r2SCAN gives Ti on Si's site next to interstitial H in beta-Si3N4 (P63/m) (charge -1, Cs symmetry, local vibrational mode: the 6th highest of 8, mostly of atoms other than the defect's H, in a phonon gap) (remark: its lab check passed, but had no case like this) an isotopic shift in harmonic frequency on replacing ¹⁴N with ¹⁵N at a site 2.12 Å from the defect's H of -11.5 cm-1.
rev-vdW-DF2 predicts that the band of the S-C stretch of CH2 bonded to C and S (mixed with the skeletal bend at Mo bonded to 10 Mo and S; one mode per cell) at the reacting site after the step EtSH → SEt* + H* (EtSH dissociates at a bond to H) on bare Mo(110) surface (cell area 1.1 nm²) (remark: such values missed their lab check in r2SCAN+rVV10; the product may have lower forms) has a ν̃_harm of 580 cm-1.
LAK on r2SCAN geometries predicts that an In atom (bonded to 6 O; to 5 O without the defect; 3.31 Å from the defect) at an O vacancy holding one H (charge -1; as H on metal; the missing O was bonded to 4 Zn; nearest metals Zn at 1.3 Å, Zn at 1.7 Å, Zn at 1.7 Å, Zn at 2.8 Å and In at 3.3 Å) in amorphous In-Zn oxide (In:Zn = 1:3) (remark: such values missed their lab check, which had only other elements; a learned potential made the glass; it may ionize in a larger cell; metals trap two of the electrons, and in HSE06 such forms are almost never as stable as charge +1; includes a lasting rearrangement of the glass) has a ¹¹⁵In nuclear quadrupole coupling constant (C_Q) of 137 MHz.
ωB97M-V/SMD//B3LYP-D4 gives the aqueous cleavage of the Ge-H bond of GeH(GeH3)2-H (a cluster model of germanium) by HF with H3O⁺ (3 further explicit waters, etchant at 1 mol/L, its parts already together, direct path with no adduct) (remark: this method missed its lab check; ωB97M-V's barriers for Ge and SiGe are far above those from measured etch rates) a Gibbs energy of activation at 25 °C taken as the largest increase from the reactants or any preceding minimum of 131.8 kJ/mol and a log10 of the pseudo-first-order Eyring rate constant per bond in s⁻¹ at 25 °C and 1 mol/L preassociated etchant of -10.3.
scalar-relativistic r2SCAN predicts that a single gas-phase pair of neutral Br and Sr atoms (lowest state identified, spin-unrestricted SCF) has a number of spin-up minus spin-down electrons with the atoms 0.3 Å apart of 1, a number of spin-up minus spin-down electrons with the atoms 0.35 Å apart of 1, a number of spin-up minus spin-down electrons with the atoms 0.4 Å apart of 1, a number of spin-up minus spin-down electrons with the atoms 0.45 Å apart of 1, a number of spin-up minus spin-down electrons with the atoms 0.5 Å apart of 1 and a number of spin-up minus spin-down electrons with the atoms 0.6 Å apart of 1.
r2SCAN+rVV10//rev-vdW-DF2 predicts that AlHCp adsorbed on Al/Co-terminated CoAl(110) (remark: the same calculation in rev-vdW-DF2 missed its lab check; the slab's lower magnetic state isn't used) has an E_f [reference phases: Al(s), CH4(g), H2(g)] of 3.64 eV.
r2SCAN predicts that a pair of substitutional manganese (replacing aluminum) and interstitial hydrogen atoms in Al (Fm-3m, No. 225) (108-site supercell, pair separation 1.73 Å, 3 common host neighbors, H coordinated by 3 Al) (remark: not checked against measurements; the functionals find different magnetic states) has a binding energy of the complex (positive if association is favoured) of 0.100 eV.
ωB97M(2)//PBE0-D3(BJ) predicts that gaseous CoCp2 (remark: a ground state's spin is unsure) has an energy of the quartet relative to the doublet of 133.2 kJ/mol.
PBEsol gives the Ti_Al defect in AlAs (defect charge of +1) a d_Ti–As (4 nearest As) of 2.46 Å and a Ti–As stretching force constant for the 4 nearest As neighbors of 7.3 eV/Å².
r2SCAN+rVV10//rev-vdW-DF2 gives the reaction MoO(OH)* → MoO2* + H* on Si-terminated Mo5Si3(110) (remark: this method puts whole depositions too far uphill) a surface reaction energy ΔE, each adsorbate in its own cell of -0.24 eV.
HSE06 predicts that the F_N defect in GaN (charge +1, spin 1/2, about Cs symmetry, nucleus: Ga with 4 N at 1.94 to 1.95 Å, 3.13 Å from the atom with the most spin, mean of 2 alike) (remark: this charge is never the stable one; the isotropic part lacks core polarization) has an isotropic hf interaction constant a of ⁶⁹Ga of 66.0 MHz and a dipolar hyperfine coupling T(⁶⁹Ga) (A∥ = A_iso + 2T) of 2.98 MHz.
HSE06 on r2SCAN geometries gives an O atom (bonded to 2 In and 2 Zn at 1.90 to 2.24 Å) in amorphous ternary oxide containing indium and zinc in a mole ratio of 1 to 1 (pristine structure from quench run 3) (remark: such values missed their lab check; a learned potential made the glass) a ¹⁷O QCC (C_Q) of -1.66 MHz.
r2SCAN+rVV10 gives a surface Si atom (bonded to Cl and 3 Si; 2.1 Å below the surface's top heavy atom; one of 9 alike) of Cl/Si(111) (1 ML, one Cl on each top Si) a bonded Si–Cl distance of 2.06 Å and a d(Si–Si) of 2.35 Å.
ωB97M-V/C-PCM//B3LYP-D4 predicts that the aqueous reaction SiHF2(GeH3) + H2O2 → SiHF2(OGeH3) + H2O (undissociated molecules at 1 mol/L in pure water, no explicit solvent) (remark: checked against only a few measurements) has a Gibbs free energy change for the reaction at 25 °C of -478.1 kJ/mol.
LAK gives BaCu (P63/mmc) (r2SCAN structure) (remark: without dispersion, so weakly bound layers or chains may lie too far apart) a product of bulk resistivity and electron mean free path for current along a, with constant mean free path of 31.2 ×10⁻¹⁶ Ω m², a resistivity–mean free path product for transport along c, constant-λ approximation of 34.1 ×10⁻¹⁶ Ω m² and a resistivity-mean free path product ρλ in the constant-λ approximation (from the orientationally averaged conductivity) of 32.1 ×10⁻¹⁶ Ω m².
r2SCAN+rVV10//rev-vdW-DF2 predicts that the elementary step H2* → 2 H* on CoSi(100) with mixed Co/Si termination (remark: not checked against measurements; the slab's lower magnetic state isn't used) has a surface reaction energy ΔE, each adsorbate in its own cell of 0.26 eV.